DFT results

[BEEF-vdW] SnVO4 (I4_1md): largest atomic spin magnetic moment = 1.006 μ_B
[B1WC] IrMgRbCl6 (P312), neutral H_{i} center, 27-site supercell: calculated widest band gap in the vicinity of the Fermi level = 1.861 eV, calculated ε(lowest unoccupied) − ε(highest occupied) = 1.473 eV, net μ_spin per cell = 1 μ_B, largest atomic spin magnetic moment = 0.642 μ_B